{"formula": "a single Rh adatom at a close-packed step of Nb(110)", "xc": "transition-state theory on r2SCAN+rVV10 with PBEsol's prefactor", "remark": "this method missed its lab check on barriers; the program warned about an electronic state; the slab's magnetism may be an artefact", "rate per path of hopping along the step's foot (25 °C) [s⁻¹]": 37000, "rate per path of hopping along the step's foot (100 °C) [s⁻¹]": 1.3e+06, "rate per path of hopping along the step's foot (250 °C) [s⁻¹]": 8e+07, "rate per path of hopping along the step's foot (400 °C) [s⁻¹]": 7.7e+08}